Calculations on a germanium-for-aluminum substitution (14-fold site) in monoclinic Al3V2 in C2/m (11.1% Ge-doped) with DFT-HSE06 (remark: doubtful: the average over energy may be far from the value at the Fermi level itself, and can even change the other way) yield a near-Fermi-level density of states (DOS, window half-width ≈ 0.4 eV) of 0.237 states/eV per atom.

Calculations on a neutral Ag-on-Sc antisite in Sc3Ag4Ge2 in P31m (27-atom cell) with DFT-r2SCAN yield a near-Fermi-level density of states (DOS, window half-width ≈ 0.4 eV) of 0.470 states/eV per atom.

Calculations on a neutral aluminum-on-titanium antisite defect (site 1 of 2) in rhombohedral AlTi2C in R3m (64-atom supercell) with optB88-vdW yield a near-Fermi-level density of states (DOS, window half-width ≈ 0.4 eV) of 0.465 states/eV per atom.

With r²SCAN+SOC, we obtain for a neutral scandium-on-gallium antisite defect in tetragonal Ga2RhSc3 in P4/mmm (24-atom supercell) a near-Fermi-level density of states (DOS, window half-width ≈ 0.4 eV) of 0.696 states/eV per atom.

With DFT-r2SCAN, we obtain for hexagonal AlAgZr in P63/mmc a near-Fermi-level density of states (DOS, window half-width ≈ 0.4 eV) of 0.719 states/eV per atom.

Calculations on a tin-for-tungsten substitution in hexagonal Al5W in P6322 (substitution level 1/8) with DFT-HSE06 yield a near-Fermi-level density of states (DOS, window half-width ≈ 0.4 eV) of 0.256 states/eV per atom.

Calculations on trigonal Co7Rh6Ir in P3m1 with DFT-r2SCAN yield a near-Fermi-level density of states (DOS, window half-width ≈ 0.4 eV) of 1.016 states/eV per atom, a spin polarization ratio near the Fermi energy of -18.63 % and a largest local magnetic moment (spin contribution) of 2.100 μ_B.

With SG4, we obtain for La2Zn4Al3Si in P-4m2 a near-Fermi-level density of states (DOS, window half-width ≈ 0.4 eV) of 0.295 states/eV per atom.

With DFT (LDA), we obtain for tetragonal SnCa4P in P4/mmm a near-Fermi-level density of states (DOS, window half-width ≈ 0.4 eV) of 0.522 states/eV per atom.

With DFT-r2SCAN, we obtain for a neutral Ni vacancy in MnNi2Zn in P4/mmm (32-atom cell) a near-Fermi-level density of states (DOS, window half-width ≈ 0.4 eV) of 0.359 states/eV per atom, a spin polarization ratio near the Fermi energy of -12.27 %, a total spin magnetic moment of the cell of 39.16 μ_B and a largest local magnetic moment (spin contribution) of 3.880 μ_B.

Calculations on a neutral Ni vacancy (next to 4 Fe, 4 Ni, 2 Pd and 2 Pt) in Fe3Pt4PdNi4 in Pm (24-atom cell) with DFT-r2SCAN yield a near-Fermi-level density of states (DOS, window half-width ≈ 0.4 eV) of 0.640 states/eV per atom, a spin polarization ratio near the Fermi energy of -49.72 %, a total spin magnetic moment of the cell of 29.3 μ_B and a largest local magnetic moment (spin contribution) of 3.397 μ_B.

Calculations on B2 Mo0.5W0.5 in Pm-3m with rSCAN yield a near-Fermi-level density of states (DOS, window half-width ≈ 0.4 eV) of 0.490 states/eV per atom.

Calculations on a lead-for-indium substitution (6-fold site) in orthorhombic indium monoselenide (InSe) in Pmmn (substitution level 1/12) with DFT (LDA) yield a near-Fermi-level density of states (DOS, window half-width ≈ 0.4 eV) of 0.180 states/eV per atom.

With DFT-r2SCAN, we obtain for monoclinic ZnSc4S2 in P21/m a near-Fermi-level density of states (DOS, window half-width ≈ 0.4 eV) of 0.612 states/eV per atom.

Calculations on monoclinic Ag3Au8 in C2/m with DFT-HSE06 yield a near-Fermi-level density of states (DOS, window half-width ≈ 0.4 eV) of 0.233 states/eV per atom.

Calculations on a neutral niobium-on-platinum antisite defect (next to 3 Nb and 9 Pt) in monoclinic Pt7Nb in C2/m (32-atom supercell) with DFT-PBEsol yield a near-Fermi-level density of states (DOS, window half-width ≈ 0.4 eV) of 0.738 states/eV per atom.